With LAK on r2SCAN geometries, we obtain for aluminum-doped diamond (Fd-3m, 1.56% of C sites substituted, 2.8×10²¹ cm⁻³) (neutral dopants in a periodic supercell, undoped r2SCAN lattice parameters, without SOC) (remark: not checked against measurements; its carriers are neither clearly free nor bound; the valence band edge is ill-defined) a calculated mean energy of the minority-spin impurity band in the gap (above the valence band edge) of 0.26 eV, a calculated bottom of the minority-spin impurity band in the gap (above the valence band edge) of 0.01 eV, a calculated top of the minority-spin impurity band in the gap (above the valence band edge) of 0.64 eV, a filling of the minority-spin impurity band in the gap of 70 %, a share on Al of the minority-spin impurity band in the gap of 13 % and a share on Al's neighbors of the minority-spin impurity band in the gap of 34 %.